Computed values

compound  symmetry  case  method  electron effective mass m* [m0]
KScTi2O6  Amm2  on the lattice of KScZr2O6  GGA-PBE  2.32